First-principles data

According to LAK on r²SCAN geometries, an O atom (bonded to 1 In and 2 Ga; 3.84 Å from the defect) at an O vacancy (charge 0; the missing O was bonded to 2 In and 1 Ga; nearest metals Ga at 1.6 Å, In at 1.7 Å, In at 2.5 Å, In at 3.5 Å and In at 3.5 Å) in InGaZnO4 quenched into the amorphous state at 270 K ps⁻¹ (remark: such values missed their lab check; a learned potential made the glass) has a quadrupole coupling C_Q of ¹⁷O of 4.37 MHz.
According to HSE06 on r²SCAN geometries, an O atom (bonded to 1 In and 3 Zn; 3.30 Å from the defect) at an O vacancy (charge 0; the missing O was bonded to 2 Ga and 1 Zn; nearest metals Ga at 1.3 Å, Ga at 1.7 Å, Zn at 2.3 Å, Ga at 3.1 Å and Zn at 3.1 Å) in amorphous In-Ga-Zn oxide (In:Ga:Zn = 1:3:6) (remark: such values missed their lab check; a learned potential made the glass) has a quadrupole coupling C_Q of ¹⁷O of 1.63 MHz.
At the LAK on r²SCAN geometries level, an O atom (bonded to 3 In and 1 Ga; 3.76 Å from the defect) at an O vacancy (charge +2; the missing O was bonded to 3 In; nearest metals In at 2.2 Å, In at 2.3 Å, In at 2.3 Å, In at 3.6 Å and In at 3.6 Å) in amorphous In-Ga oxide (In:Ga = 3:1) (remark: such values missed their lab check; a learned potential made the glass) shows a quadrupole coupling C_Q of ¹⁷O of 2.17 MHz.
At the r2SCAN level, an O atom (bonded to 3 In and 1 Zn; 3.54 Å from the defect) at interstitial H (charge -1; as a hydroxyl; nearest metals Zn at 2.4 Å, Zn at 2.4 Å, Ga at 2.5 Å, Zn at 2.6 Å and Ga at 2.8 Å) in amorphous In-Ga-Zn-O (In:Ga:Zn = 4:2:3) (remark: such values missed their lab check; a learned potential made the glass; it may ionize in a larger cell; metals trap two of the electrons, and in HSE06 such forms are almost never as stable as charge +1) shows a quadrupole coupling C_Q of ¹⁷O of -1.20 MHz and a field-gradient asymmetry η of 0.24.
According to LAK on r²SCAN geometries, an O atom (bonded to 1 In, 1 Ga and 1 Zn; to 1 In, 1 Ga and 2 Zn without the defect; 1.76 Å from the defect) at an O vacancy (charge +2; the missing O was bonded to 2 In, 1 Ga and 1 Zn; nearest metals In at 2.2 Å, Ga at 2.3 Å, In at 2.3 Å, Zn at 2.9 Å and Zn at 3.4 Å) in amorphous In-Ga-Zn-O (In:Ga:Zn = 2:1:3) (remark: such values missed their lab check; a learned potential made the glass; includes a lasting rearrangement of the glass) has a quadrupole coupling C_Q of ¹⁷O of 3.58 MHz.
According to r2SCAN, an O atom (bonded to 2 In and 2 Zn; 3.61 Å from the defect) at interstitial H (charge +1; as a hydroxyl; nearest metals Zn at 2.2 Å, Zn at 2.3 Å, In at 2.4 Å, Zn at 2.8 Å and In at 2.9 Å) in amorphous InZnO_x (In/Zn = 1/1) (remark: such values missed their lab check; a learned potential made the glass; the sign means little, as η is near 1) has a quadrupole coupling C_Q of ¹⁷O of 1.44 MHz and a field-gradient asymmetry η of 0.97.
According to LAK on r²SCAN geometries, an O atom (bonded to 3 In; 3.95 Å from the defect) (the lower in coupling of 2 such) at interstitial H (charge +1; as a hydroxyl; nearest metals In at 2.6 Å, In at 2.6 Å, In at 2.7 Å, In at 3.1 Å and In at 3.3 Å) in amorphous In2O3 (remark: such values missed their lab check; a learned potential made the glass; the sign means little, as η is near 1) has a quadrupole coupling C_Q of ¹⁷O of -2.69 MHz.
At the LAK on r²SCAN geometries level, an O atom (bonded to 1 In and 2 Ga; to 1 In and 3 Ga without the defect; 3.03 Å from the defect) at interstitial H (charge -1; as a hydroxyl; nearest metals In at 2.6 Å, Ga at 2.7 Å, In at 2.8 Å, In at 2.9 Å and In at 2.9 Å) in amorphous In-Ga-Zn-O (In:Ga:Zn = 2:2:1) (remark: such values missed their lab check; a learned potential made the glass; the structure isn't a minimum in HSE06; metals trap two of the electrons, and in HSE06 such forms are almost never as stable as charge +1; includes a lasting rearrangement of the glass) shows a quadrupole coupling C_Q of ¹⁷O of 3.57 MHz.